Q: What does r2SCAN give for Mg4ZrN4 [P-1]?
A: The bulk modulus is 113 GPa.

Task: estimate the r2SCAN result for Zn24Be3S26 [Cm].
Answer: bulk modulus 69 GPa